Task: estimate the PET-MAD-S 1.6+D3(BJ) (machine-learned potential) result for a sheet of BiSbTe3 in P21/m (1 layer).
Answer: cleavage energy Ecl 0.33 J m-2